rhombohedral AgLaF₄ (space group R3̄m), (112̄0) surface, 4.1 Å slab by DFT-PBEsol → average nearest-neighbor distance 2.205 Å, height difference between the highest and lowest nuclei in the film 3.801 Å, minimum interatomic distance 2.078 Å